TlHgAsS3 (Cmce) was studied in r2SCAN+rVV10, where its centroid of the Tl-projected phonon DOS equals 43 cm⁻¹, its centroid of the Hg-projected phonon DOS equals 57 cm⁻¹, its centroid of the As-projected phonon DOS equals 171 cm⁻¹ and its centroid of the S-projected phonon DOS equals 219 cm⁻¹. ordered AgI0.75Br0.25 (I-42m) was studied in r2SCAN+rVV10 (remark: without LO-TO splitting), where its highest phonon wavenumber at q = 0 (without LO–TO splitting) equals 133 cm⁻¹. Within r2SCAN+rVV10, KDy2Cl7 (P21/c) is found to have a centroid of the K-projected phonon DOS of 92 cm⁻¹, a centroid of the Dy-projected phonon DOS of 112 cm⁻¹ and a centroid of the Cl-projected phonon DOS of 174 cm⁻¹. Electron transport in LaAgSeS (R-3m) was studied in r2SCAN+SOC, where its Seebeck coefficient α for a doping density of 1e+18/cm³ at 900 K equals -621 uV/K, its Seebeck coefficient α for a doping density of 1e+19/cm³ at 900 K equals -425 uV/K, its Seebeck coefficient α for a doping density of 1e+20/cm³ at 900 K equals -243 uV/K and its Seebeck coefficient α for a doping density of 1e+21/cm³ at 900 K equals -118 uV/K. Electron transport in Ba2PdHfO6 (Fm-3m) was studied in HSE06+SOC, where its Seebeck coefficient α for a doping density of 1e+18/cm³ at 300 K equals -657 uV/K, its Seebeck coefficient α for a doping density of 1e+19/cm³ at 300 K equals -459 uV/K, its Seebeck coefficient α for a doping density of 1e+20/cm³ at 300 K equals -264 uV/K and its Seebeck coefficient α for a doping density of 1e+21/cm³ at 300 K equals -95 uV/K. Gd3AlCrS7 (P1) (calculated at 600 K) was studied in DFT (r2SCAN), where its median mean free path of heat-carrying phonons equals 16 nm, its median group velocity of heat-carrying phonons equals 2.4 km s⁻¹ and its median relaxation time τ of the heat carriers equals 6.2 ps. Electron transport in ordered Cd0.6Zn0.4Te0.2Se0.8 (Imm2) was studied in HSE06+SOC, where its Seebeck coefficient α for a doping density of 1e+18/cm³ at 900 K equals -367 uV/K, its Seebeck coefficient α for a doping density of 1e+19/cm³ at 900 K equals -183 uV/K and its Seebeck coefficient α for a doping density of 1e+20/cm³ at 900 K equals -62 uV/K. Within r2SCAN+rVV10, MgCl2·H2O (Pnma) is found to have a centroid of the Mg-projected phonon DOS of 260 cm⁻¹, a centroid of the O-projected phonon DOS of 390 cm⁻¹, a centroid of the H-projected phonon DOS of 1615 cm⁻¹ and a centroid of the Cl-projected phonon DOS of 172 cm⁻¹.